[PBEsol] δ3-molybdenum mononitride, P_N (site 2 of 2), site fraction 1/16: length of lattice vector a = 5.740 Å, lattice parameter c = 5.682 Å, average distance from the dopant site to its 6 nearest neighbors = 2.333 Å, relative variation of the volume per atom = 2.942 %
[LDA] iron (Fe) (space group Fm-3m) (remark: doubtful): density of states N(E) averaged over approximately EF ± 0.2 eV = 1.603 states/eV per atom, average band velocity magnitude at EF = 3.804 10⁵ m/s
[LDA] Au3Zn (space group Pm-3m), (111) surface, 9.3 Å film (remark: doubtful: it includes the strain energy of another functional's geometry): specific surface energy = 1.29 J/m^2
[PET-MAD-S 1.6 (machine-learned potential)] (100) ordered PdGe0.5Si0.5 surface (space group P21), slab thickness = 4.9 Å: specific surface energy = 0.71 J/m^2
[r²SCAN] (100) Al2NP surface (space group P-4m2), slab thickness = 5.3 Å: electron affinity (EA) = 4.24 eV
[PBEsol] SrSnP (space group P4/nmm): density of states N(E) averaged over approximately EF ± 0.2 eV = 0.268 states/eV per atom
[LDA] Ti2ZrN3 (space group I4/mmm), Sn_Ti, site fraction 1/10: density of states N(E) averaged over approximately EF ± 0.4 eV = 0.387 states/eV per atom
[PBEsol] scheelite strontium tungstate (space group I41/a), Vac_O (q = 0), calculated in a cell of 24 atoms: avg. 1NN radial relaxation around the defect (+ outward, − inward) = 0.024 Å, maximum atomic displacement in the host lattice = 0.254 Å